1. amorphous InGaZnO4 (cooled at 3 K/ps), O atom (bonded to 2 Ga and 1 Zn; 3.80 Å from the defect) at interstitial H (charge +1; as a hydroxyl; nearest metals Zn at 2.4 Å, In at 2.6 Å, In at 2.7 Å, In at 2.8 Å and In at 2.8 Å): LAK on r²SCAN geometries (remark: such values missed their lab check; a learned potential made the glass; the sign means little, as η is near 1) ¹⁷O QCC (C_Q) 2.39 MHz
2. single Ce adatom on the Ag(111) surface: r²SCAN+rVV10 (remark: this method missed its lab check on barriers) adatom migration barrier for hopping in the most favourable direction 0.017 eV
3. amorphous 2:2:1 indium-gallium-zinc oxide, O atom (bonded to 2 In and 1 Ga at 1.89 to 2.31 Å), defect-free quenched configuration #1: r²SCAN with semicore states (remark: such values missed their lab check; a learned potential made the glass) ¹⁷O QCC (C_Q) -3.67 MHz
4. hexagonal Co (space group No. 194), N atoms dispersed at random in the lattice interstices, c = 3.1/100 per lattice site, FM starting guess: PBEsol approximate Co share of the projected DOS at the Fermi level 100 %, approximate N share of the projected DOS at the Fermi level 0.0 %
5. otherwise clean Ge(111)-(2×2) with adatoms, reaction Cl* + H* → HCl(g) (recombinative desorption) at an adatom and the nearest rest atom (Ge-Cl and Ge-H), lateral cell area of 1.66 nm²: RPBE//r²SCAN+rVV10 (remark: not checked against measurements) overall reaction energy, products separated 0.98 eV, ΔE_rxn (adsorbed products, before desorption) 0.94 eV, desorption energy of the gas-phase product 0.04 eV
6. [HfF4(OH)2]²⁻ dianion in the aqueous phase, six-coordinate octahedral, total spin 0: B3LYP-D4/C-PCM with no outer waters shortest bonded Hf–F distance 2.049 Å, length of the longest hafnium–fluorine bond 2.059 Å, Hf–O(hydroxo) bond length 2.074 Å
7. amorphous 1:3:6 indium-gallium-zinc oxide, O atom (neighbours Ga at 1.89 Å (which has 4 O), Ga at 1.91 Å (4 O), Zn at 2.06 Å (5 O), Zn at 2.11 Å (4 O)), defect-free quenched configuration #1: r²SCAN ΔSCF (remark: not checked against measurements; a learned potential made the glass) ΔE_B(O 1s) with respect to the pristine-film O average 0.56 eV
8. O-precovered Ru(0001) (0.25 ML, hcp sites, 2×2), surface Ru atom (bonded to 9 Ru, and to S of the adsorbate; 1.2 Å below the adsorbate-free surface's top heavy atom) beside intact adsorbed HexSH, at a coverage of 0.99/nm²: r²SCAN+rVV10 shortest Ru–Ru bond length 2.60 Å, longest Ru–Ru bond 2.72 Å, Ru–S(ads) bond length 2.40 Å
9. amorphous HfO2 surface with an OH density of 6.7 nm⁻², reaction O-H* + Hf(OtBu)4 → O-Hf(OtBu)3* + tBuOH (Hf(OtBu)4 = tetrakis(tert-butoxo)hafnium) at a full inhibitor layer of aniline (bound by aniline + OH* → C6H6N* + H2O; 4.2 per nm²), slab cell with a surface area of 1.19 nm²: ωB97M-V//r²SCAN+rVV10 (remark: not checked against measurements; a surface atom is drawn up, over an unknown barrier; an unconfirmed saddle; crowded by its periodic images; one patch of a glass that a learned potential made) activation barrier relative to the adsorbed state 2.37 eV
10. bare Mo(110), inhibitor layer of benzaldehyde (bound by benzaldehyde → C7H5O* + ½ H2), 1.54 nm² cell: r²SCAN+rVV10 (remark: this method missed its lab check on layers' densities and losses) stepwise reaction energy per added molecule for a coverage increase from 0 to 0.7 molecules/nm² -4.05 eV, stepwise reaction energy per added molecule for a coverage increase from 0.7 to 1.3 molecules/nm² -3.96 eV, stepwise reaction energy per added molecule for a coverage increase from 1.3 to 2 molecules/nm² -3.71 eV, stepwise reaction energy per added molecule for a coverage increase from 2 to 2.6 molecules/nm² -1.94 eV
11. intermediate in the gas-phase exchange of ligands between In(CH3)3 and Al(C2H5)3 to give In(C2H5)(CH3)2 and Al(C2H5)2(CH3), singlet, both breaking and forming bonds present: ωB97X-D3(BJ) r_In–C (bond cleaved in the reaction) 2.38 Å, Mayer bond order of the In–C bond broken in the reaction 0.43, r_Al–C (bond cleaved in the reaction) 2.16 Å, Mayer bond order of the Al–C bond broken in the reaction 0.64, In-C internuclear distance for the bond formed in going from reactants to products 2.38 Å, Mayer bond order for the indium–carbon bond established in the course of the reaction 0.38
12. Mo3Al (space group Pm-3n), interstitial H, most stable site, H next to 3 Mo and 1 Al, H taken from H2 gas: r²SCAN (remark: not checked against measurements) dissolution energy neglecting zero-point vibrations 0.48 eV, dissolution energy including zero-point vibrational energy 0.56 eV
13. amorphous 10:1:1 indium-gallium-zinc oxide, O atom (bonded to 3 In and 1 Ga; 3.48 Å from the defect) at interstitial H (charge -1; as H on metal; nearest metals In at 1.8 Å, In at 2.7 Å, In at 2.7 Å, In at 3.1 Å and In at 3.1 Å): r²SCAN (remark: not checked against measurements; a learned potential made the glass; usually not the lowest form at this charge; without the cell's charged background, about 0.2 eV higher per unit of positive charge; with the core hole its sign may differ) initial-state O 1s core-level binding energy shift relative to the O average in the defect-free film 0.27 eV, initial-state ΔBE(O 1s) vs. the same atom without the defect -0.04 eV
14. wurtzite OZn (space group No. 186), N_{O}–N_{O} center, charge +1, spin 1/2, about C1 symmetry, nucleus: N with 1 N at 1.18 Å and 2 Zn at 2.10 to 2.11 Å, part of the defect, 1.18 Å from the atom with the most spin: HSE06 (remark: this charge is never the stable one) net p-electron spin within the atom's projector augmented-wave sphere 0.227 electrons
15. electron-induced ion-pair dissociation of gaseous Mn(OH)(CO)3 into CO⁺ and Mn(OH)(CO)2⁻: B2GP-PLYP-D3(BJ)//ωB97X-D3(BJ) (remark: not checked against measurements; the double hybrid and the other functionals disagree; a ground state's spin is unsure) thermodynamic threshold (T = 0 K) 15.16 eV
16. Ti2TlC (space group P63/mmc), r2SCAN structure: PBEsol + Boltzmann transport with a constant relaxation time (remark: the same calculation in r2SCAN missed its lab check on Hall coefficients for a constant mean free path; so anisotropic that a polycrystal's value can lie far from the mean) ordinary low-field Hall coefficient R_H for B ∥ a at 295 K (negative for electrons) 1.23 ×10⁻¹⁰ m³/C, ordinary Hall resistivity per unit field ρ_H/B at 295 K for weak B along c (negative for electron-like conduction) 2.32 ×10⁻¹⁰ m³/C, ordinary R_H at 295 K (low-field limit, directional average, negative if electron-like) 1.59 ×10⁻¹⁰ m³/C